Simulation summary

Q: What does DFT-PBEsol give for randomly distributed Cl_Ni substitutional defects in Ni2Al3 [P-3m1, No. 164] (defect-to-lattice-site ratio 6.0:100, corresponding to 15% of the nickel positions) (remark: the lattice partly rebuilt itself on relaxing)?
A: The typical Cl–Cl nearest-neighbor distance is 3.01 angstrom, the typical shortest Cl–Ni distance for each Cl atom is 3.28 angstrom, the typical shortest Cl–Al distance for each Cl atom is 2.26 angstrom, the typical Ni–Ni nearest-neighbor distance is 2.73 angstrom, the typical shortest Ni–Al distance for each Ni atom is 2.39 angstrom and the typical Al–Al nearest-neighbor distance is 2.68 angstrom.